With r2SCAN, we obtain for the 193Ir Mössbauer parameters of IrPt<sub>2</sub> (#164) an iridium quadrupole splitting Δ of 0.27 mm/s, an electric field gradient (EFG) V<sub>zz</sub> at iridium nuclei of 1.74 ×10²¹ V/m² and an electric field gradient asymmetry η at the iridium nucleus of 0.00.